## gas-phase dissociation hfac⁻ → CF3C(O)CHCO + CF3⁻, parent molecule: the neutral radical of the hexafluoroacetylacetonato ligand
ωB97M-V//ωB97X-D3(BJ) results
remark: not checked against measurements
ΔE of dissociation at 0 K: 3.16 eV

## the gas-phase dissociation CF2CFCF2⁻ → CF2=C=CF2⁻ + F, parent molecule: pentafluoroallyl radical
ωB97M-V//ωB97X-D3(BJ) results
remark: not checked against measurements
ΔE of dissociation at 0 K: 3.60 eV

## gas-phase dissociation Ti(MeCp)I3⁺ (rearranged) → Ti(MeCp)I2 + I⁺
ωB97M-V//ωB97X-D3(BJ) results
remark: not checked against measurements; far from the other functionals; includes a large, rough spin-orbit shift
ΔE of dissociation at 0 K: 3.93 eV

## anion dissociation (AlFBr2⁻ → AlFBr⁻ + Br, gas phase)
ωB97M-V//ωB97X-D3(BJ) results
remark: not checked against measurements
ΔE of dissociation at 0 K: 3.10 eV

## gas-phase dissociation Mo(allyl)2⁻ → Mo(allyl)⁻ + allyl
ωB97M-V//ωB97X-D3(BJ) results
remark: not checked against measurements; a ground state's spin is unsure
ΔE of dissociation at 0 K: 3.43 eV

## gas-phase dissociation SnF4(py)⁺ (in loosely held pieces) → SnF3(py) + F⁺, py: pyridine
ωB97M-V//ωB97X-D3(BJ) results
remark: not checked against measurements
ΔE of dissociation at 0 K: 12.03 eV

## gas-phase dissociation c-C4F7⁻ → C4F6⁻ (SMILES FC1(F)[C]C(F)(F)C1(F)F) + F, parent molecule: heptafluorocyclobutyl radical
ωB97M-V//ωB97X-D3(BJ) results
remark: not checked against measurements
ΔE of dissociation at 0 K: 5.29 eV

## removal of one neutral chlorine atom from TaCl5⁺ in vacuum to leave TaCl4⁺
ωB97M-V//ωB97X-D3(BJ) results
remark: not checked against measurements
ΔE of dissociation at 0 K: 0.49 eV

## loss of Cl⁺ from gas-phase NiCl2(NH3)⁺ leaving neutral NiCl(NH3)
ωB97M-V//ωB97X-D3(BJ) results
remark: not checked against measurements; a ground state's spin is unsure; spin-contaminated
ΔE of dissociation at 0 K: 6.33 eV

## the gas-phase dissociation ZnMe(NMe2)⁻ → ZnMe⁻ + NMe2
ωB97M-V//ωB97X-D3(BJ) results
remark: not checked against measurements; the ion is at best metastable
ΔE of dissociation at 0 K: 1.82 eV

## gas-phase dissociation W(NtBu)2(NMe2)2⁻ → W(NtBu)(NMe2)2⁻ + NtBu
ωB97M-V//ωB97X-D3(BJ) results
remark: not checked against measurements
ΔE of dissociation at 0 K: 5.18 eV

## gas-phase dissociation MgH(OMe)⁻ → MgH⁻ + OCH3
ωB97M-V//ωB97X-D3(BJ) results
remark: not checked against measurements
ΔE of dissociation at 0 K: 3.39 eV

## gas-phase dissociation Si(nPr)Cl⁻ → Si(nPr) + Cl⁻
ωB97M-V//ωB97X-D3(BJ) results
remark: not checked against measurements
ΔE of dissociation at 0 K: 1.87 eV

## gas-phase dissociation GaMe(NMe2)⁺ → Ga(NMe2)⁺ + CH3
ωB97M-V//ωB97X-D3(BJ) results
remark: not checked against measurements
ΔE of dissociation at 0 K: 2.36 eV

## gas-phase dissociation Hdmap⁺ → (CH3)2NCH2CHCH3⁺ (rearranged) + OH, parent molecule: 1-dimethylamino-2-propanol
ωB97M-V//ωB97X-D3(BJ) results
remark: not checked against measurements
ΔE of dissociation at 0 K: 1.37 eV

## the gas-phase dissociation BCl2(SMe)⁺ → BCl(SMe) + Cl⁺
ωB97M-V//ωB97X-D3(BJ) results
remark: not checked against measurements
ΔE of dissociation at 0 K: 8.57 eV

## anion dissociation (AsH2I⁻ → AsH2⁻ + I, gas phase)
ωB97M-V//ωB97X-D3(BJ) results
remark: not checked against measurements
ΔE of dissociation at 0 K: 2.08 eV

## the gas-phase dissociation TaCl5(NMe3)⁺ (in loosely held pieces) → TaCl5⁺ + NMe3
ωB97M-V//ωB97X-D3(BJ) results
remark: not checked against measurements
ΔE of dissociation at 0 K: 2.97 eV

## gas-phase fragmentation SiH3OO⁺ → SiH3O⁺ + O with rearrangement of the fragment ion, parent molecule: silylperoxyl radical
ωB97M-V//ωB97X-D3(BJ) results
remark: not checked against measurements; the ion is at best metastable
ΔE of dissociation at 0 K: -0.61 eV

## gas-phase dissociation In(vinyl)3⁺ → In(vinyl)2⁺ + C2H3
ωB97M-V//ωB97X-D3(BJ) results
remark: not checked against measurements
ΔE of dissociation at 0 K: 0.78 eV

## NbO2(OH)⁻(g) → NbO2(g) + OH⁻(g)
ωB97M-V//ωB97X-D3(BJ) results
remark: not checked against measurements
ΔE of dissociation at 0 K: 5.30 eV

## removal of one neutral fluorine atom from GaHFCl⁺ in vacuum to leave GaHCl⁺
ωB97M-V//ωB97X-D3(BJ) results
remark: not checked against measurements
ΔE of dissociation at 0 K: 1.47 eV

## gas-phase dissociation ZnEtI⁻ → ZnEt⁻ + I
ωB97M-V//ωB97X-D3(BJ) results
remark: not checked against measurements
ΔE of dissociation at 0 K: 3.03 eV

## removal of one neutral chlorine atom from RuCl2(NH2)⁺ in vacuum to leave RuCl(NH2)⁺
ωB97M-V//ωB97X-D3(BJ) results
remark: not checked against measurements
ΔE of dissociation at 0 K: 2.84 eV

## gas-phase dissociation MoCp2(OH)⁺ → MoCp(OH) + Cp⁺
ωB97M-V//ωB97X-D3(BJ) results
remark: not checked against measurements
ΔE of dissociation at 0 K: 5.92 eV

## loss of Cl⁺ from gas-phase MoF3Cl2⁺ leaving neutral MoF3Cl
ωB97M-V//ωB97X-D3(BJ) results
remark: not checked against measurements
ΔE of dissociation at 0 K: 5.56 eV

## gas-phase dissociation MoCp2⁺ → MoCp⁺ + Cp
ωB97M-V//ωB97X-D3(BJ) results
remark: not checked against measurements
ΔE of dissociation at 0 K: 5.32 eV

## gas-phase dissociation BF3(NHMe2)⁺ (in loosely held pieces) → BF2(NHMe2) + F⁺
ωB97M-V//ωB97X-D3(BJ) results
remark: not checked against measurements
ΔE of dissociation at 0 K: 15.72 eV

## the gas-phase dissociation GaClI2⁺ → GaClI + I⁺
ωB97M-V//ωB97X-D3(BJ) results
remark: not checked against measurements
ΔE of dissociation at 0 K: 3.44 eV

## the gas-phase dissociation ZrCl3(NHMe)⁺ → ZrCl3⁺ + NHMe
ωB97M-V//ωB97X-D3(BJ) results
remark: not checked against measurements
ΔE of dissociation at 0 K: 2.88 eV

## La(OH)3⁻(g) → La(OH)2(g) + OH⁻(g)
ωB97M-V//ωB97X-D3(BJ) results
remark: not checked against measurements
ΔE of dissociation at 0 K: 3.73 eV

## gas-phase dissociation SiH2(SMe2)⁻ (in loosely held pieces) → SiH(SMe2) + H⁻
ωB97M-V//ωB97X-D3(BJ) results
remark: not checked against measurements
ΔE of dissociation at 0 K: 2.70 eV